Simulation summary

With DFT (r2SCAN), we obtain for Ta3C2 (Fddd) a minimal coincident interface area (MCIA) with AlN(0001) at 2% tolerance of 167 Å² and an ε_misfit on AlN(0001) (best simple lattice match) of 13.1 %.